Computed values

monoclinic Ca$_{2}$Si$_{3}$O$_{8}$ (C2/m, No. 12), in the unit cell of Ca$_{2}$Ge$_{3}$O$_{8}$ by HSE06 → calculated minimum direct energy gap 5.858 eV
MgFeCl6 (R-3), spins alternating (10-10) planes by SOGGA (remark: doubtful: it includes the strain energy of another functional's geometry) → energy relative to the ferromagnetically initialized state 15.73 meV per Fe atom